amorphous oxide of In and Ga in the atomic ratio 1:2, O atom (bonded to 3 Ga at 1.83 to 1.99 Å), defect-free, quenched sample 8 / r2SCAN with semicore states (remark: such values missed their lab check; a learned potential made the glass) / quadrupole coupling C_Q of ¹⁷O 4.77 MHz
a-InGaZnO4 (cooling rate 3 K/ps), O atom (bonded to 2 Ga and 1 Zn; 3.14 Å from the defect) at an O vacancy holding one H (charge -1; as H on metal; the missing O was bonded to 1 In, 1 Ga and 1 Zn; nearest metals Zn at 1.7 Å, In at 2.0 Å, Ga at 2.6 Å, Ga at 3.4 Å and Ga at 3.6 Å) / LAK on r2SCAN geometries (remark: such values missed their lab check; a learned potential made the glass; metals trap two of the electrons, and in HSE06 such forms are almost never as stable as charge +1; the sign means little, as η is near 1) / quadrupole coupling C_Q of ¹⁷O -4.12 MHz
amorphous In-Zn oxide (In:Zn = 1:2), O atom (bonded to 2 In and 2 Zn; 2.98 Å from the defect) at interstitial H (charge -1; as H on metal; nearest metals Zn at 1.6 Å, In at 1.8 Å, Zn at 2.4 Å, Zn at 2.9 Å and Zn at 3.1 Å) / HSE06 on r2SCAN geometries (remark: such values missed their lab check; a learned potential made the glass; usually not the lowest form at this charge) / quadrupole coupling C_Q of ¹⁷O 2.70 MHz
a-In2O3, O atom (bonded to 4 In at 2.17 to 2.46 Å), defect-free, quenched sample 7 / r2SCAN with semicore states (remark: such values missed their lab check; a learned potential made the glass) / quadrupole coupling C_Q of ¹⁷O 3.44 MHz